Calculations on AgPtSe2 (space group C2/m) with r2SCAN+rVV10 yield a net moment of 0.00 μB/atom.